First-principles data

r²SCAN gives V2CoIr5 in No. 55 a net spin moment of 0.0 μ_B/atom.
r²SCAN predicts that PuPd6Hg in No. 123 has a net spin moment of 0.0 μ_B/atom.
r²SCAN predicts that Pb2MnNpS5 in No. 36 has a net spin moment of 0.0 μ_B/atom.
r²SCAN gives TiNbSn in No. 63 a net spin moment of 0.0 μ_B/atom.
r²SCAN+U gives Rb2Np3RuO12 in No. 2 a net spin moment of 0.2 μ_B/atom.
r²SCAN+U gives NpAm6O12 in R-3 a net spin moment of 1.9 μ_B/atom.
r²SCAN predicts that EuMnOsP2 in I-4m2 has a net spin moment of 0.0 μ_B/atom.
r²SCAN+U gives RbMnAs2O7 in No. 2 a net spin moment of 0.0 μ_B/atom.
r²SCAN gives YTiIr2 in No. 225 a net spin moment of 0.1 μ_B/atom.
r²SCAN+U gives BaCuCrF7 in No. 5 a net spin moment of 0.0 μ_B/atom.
r²SCAN gives Y3ZnGe3 in C2/m a net spin moment of 0.1 μ_B/atom.
r²SCAN gives CaCePt2As2 in P-3m1 a net spin moment of 0.1 μ_B/atom.
r²SCAN predicts that Ni2Pt3Cu3 in Immm has a net spin moment of 0.0 μ_B/atom.
r²SCAN+U predicts that Ba2Cu3O4F2 in No. 139 has a net spin moment of 0.1 μ_B/atom.
r²SCAN+rVV10 gives Na3CeU3Se8 in R-3m a net spin moment of 0.6 μ_B/atom.
r²SCAN gives LaBiRu2O7 in Imma a net spin moment of 0.0 μ_B/atom.
r²SCAN predicts that Ti4V9 in No. 166 has a net spin moment of 0.0 μ_B/atom.
r²SCAN predicts that Ti4NbZn in No. 12 has a net spin moment of 0.0 μ_B/atom.
r²SCAN predicts that ZrFe4In in No. 216 has a net spin moment of 1.5 μ_B/atom.
r²SCAN+rVV10 predicts that EuNb6Cl18 in No. 148 has a net spin moment of 0.0 μ_B/atom.
r²SCAN+rVV10 gives NaTl2PuI6 in No. 146 a net spin moment of 0.5 μ_B/atom.
r²SCAN gives SrIr2 in Fd-3m a net spin moment of 0.2 μ_B/atom.
r²SCAN gives Zr3Ni2Ga6 in No. 59 a net spin moment of 0.0 μ_B/atom.
r²SCAN gives VPd12Sb3 in No. 123 a net spin moment of 0.0 μ_B/atom.
r²SCAN+rVV10 gives UTe2I2 in No. 12 a net spin moment of 0.0 μ_B/atom.
r²SCAN gives MnCuGa2 in No. 123 a net spin moment of 0.8 μ_B/atom.
r²SCAN+rVV10 predicts that C9H11ClCu2O10 in No. 63 has a net spin moment of 0.0 μ_B/atom.
r²SCAN predicts that Ba2CdNpO6 in No. 14 has a net spin moment of 0.0 μ_B/atom.
r²SCAN predicts that CrTa6C3S6 in C2/m has a net spin moment of 0.0 μ_B/atom.
r²SCAN predicts that Eu2(HPO3)3 in No. 2 has a net spin moment of 0.7 μ_B/atom.
r²SCAN+rVV10 gives Cs2NbBr4F2 in C2/m a net spin moment of 0.0 μ_B/atom.
r²SCAN gives TaMnGa in No. 74 a net spin moment of 0.0 μ_B/atom.